BaCl2 (barium dichloride) (space group R-3m); DD-RSH-CAM with spin-orbit coupling; theoretical band gap E_g: 8.67 eV
AlSI (space group Pca2_1); G0W0 with spin-orbit coupling; theoretical band gap E_g: 4.87 eV
BaFe2N2 (space group Ibam); r²SCAN; theoretical band gap E_g: 0.57 eV
Zn3InGaN4 (space group P1); r²SCAN; theoretical band gap E_g: 0.12 eV
ScTaO3S (space group Pmmm); r2SCAN+rVV10; theoretical band gap E_g: 0.00 eV
Ba2V3MoO4F17 (space group P1), start: r²SCAN; GW (G0W0 from r2SCAN); theoretical band gap E_g: 7.50 eV
K2O (dipotassium monoxide) (space group Pnma); HSE06; theoretical band gap E_g: 3.66 eV
VO2 (vanadium(IV) oxide) (space group Pca2_1); HSE06; theoretical band gap E_g: 2.17 eV; vs observed: VO2 (phase not stated): optical gap = 0.6 eV (semiconducting low-temperature phase, approximate, gradual absorption edge, optical absorption)
PbCd3O2(OH)4F2 (space group P2/m); GW (G0W0 from HSE06); theoretical band gap E_g: 3.01 eV
Mn7C (space group Cmcm); r²SCAN; theoretical band gap E_g: 0.00 eV
zeta-Ta4C3 (space group R-3m); r²SCAN; theoretical band gap E_g: 0.00 eV
CaCdVO3Te (space group P2_1); r2SCAN+rVV10; theoretical band gap E_g: 0.83 eV
FeGa2Sn (space group C2/m); r²SCAN; theoretical band gap E_g: 0.00 eV
Cs8Pb7ZnO12 (space group R3); r2SCAN+rVV10; theoretical band gap E_g: 2.20 eV
K2Ta3Br9 (space group C2/m); HSEsol; theoretical band gap E_g: 1.86 eV
Zr2Cr3Si5 (space group Ima2); r²SCAN; theoretical band gap E_g: 0.00 eV
ordered Hg0.5Zn0.5As2 (space group C2); QSGW; theoretical band gap E_g: 1.15 eV
Li3IrH6 (space group P-31m); HSEsol; theoretical band gap E_g: 4.62 eV
WReC2 (space group P63/mmc); r²SCAN; theoretical band gap E_g: 0.00 eV; vs observed: WReC2 (cubic): band gap = 0 eV (a metal, no gap)
MgAl3SbO8 (space group R-3m); r²SCAN; theoretical band gap E_g: 2.02 eV
AgCu2SbO4 (space group P2/c); r2SCAN+rVV10; theoretical band gap E_g: 0.31 eV
BiAs (bismuth arsenide) (space group Pnma), NSP calculation; r2SCAN+rVV10; theoretical band gap E_g: 0.00 eV
PtAu2O5 (space group Imma), NSP calculation; r²SCAN; theoretical band gap E_g: 0.00 eV
La2I3Br2 (space group P2_1/m); HSE06; theoretical band gap E_g: 0.87 eV
CeY2Fe9 (space group R-3m); r²SCAN; theoretical band gap E_g: 0.00 eV
RbTlI2Br2 (space group Pnma); GW (G0W0 from r2SCAN); theoretical band gap E_g: 3.87 eV
ScMoF6 (space group Fm-3m); HSE06; theoretical band gap E_g: 3.93 eV
SrScSiBO6 (space group P2_1/c); HSE06; theoretical band gap E_g: 6.38 eV
CuMn2O3 (space group Cm); r2SCAN+U; theoretical band gap E_g: 0.84 eV
keutschite (AgCu2AsS4); HSE06; theoretical band gap E_g: 1.46 eV
MnAl2Ge2 (space group P-3m1); r²SCAN; theoretical band gap E_g: 0.00 eV
K2SnI6 (space group I4/m); r2SCAN+rVV10; theoretical band gap E_g: 0.97 eV